Simulation summary

MgHg3ZnTe5 (R3m, rhombohedral), +1.2% uniaxial strain along [11-20] | PBEsol | elastic strain energy: 0.561 meV per atom | applied uniaxial stress (σ > 0 for tension): 0.464 GPa
Ba2CaCl6 (P-62m) | PET-OMat-S (machine-learned potential) | min. optical phonon freq. at Γ (imag. as negative): 58.90 cm^-1
Al2SiS (I-42d, tetragonal), +2% uniaxial strain along [100] | r2SCAN | cell length c: 11.20 Å | crystal density: 2.182 g/cc | average nearest-neighbor distance ⟨d_NN⟩: 2.409 Å | minimum first-shell distance around S: 2.421 Å | longest center-to-vertex distance in the S coordination polyhedron: 2.432 Å | mean lateral strain ε_lat: -0.680 %
Eu2Rh4AsP3 (Amm2, orthorhombic) | PET-OMat-S (machine-learned potential) | formation energy: -0.97 eV atom⁻¹
Hg6Se4TeS (Cm, monoclinic) | r2SCANh | volume per atom: 29.6 Å³ per atom
Al3BPAsSb2 (Amm2) | r2SCAN+D3(BJ) | formation energy: -0.07 eV atom⁻¹
La2SrIn (P4/mmm, tetragonal) | HSE06 (remark: without LO-TO splitting) | highest-frequency Γ mode without LO–TO splitting: 110 cm^-1
Sc3PtZn2 (P-3m1, trigonal) | r2SCAN | formation energy: -0.76 eV atom⁻¹
YGaO2S (P4mm, tetragonal) | HSE06 | volume per atom: 15.4 Å³ per atom
Zr3PdPtNiAl3 (P-6, hexagonal) | HSEsol+SOC | calculated bandgap energy: 0.00 eV
Ga2Al4N3As3 (Pmm2, orthorhombic) | r2SCAN | electronic DOS in a window of about ±0.4 eV centered on the Fermi energy: 0.059 states/eV per atom
Hf3Si (Pm-3m) | r2SCAN | calculated bandgap energy: 0.00 eV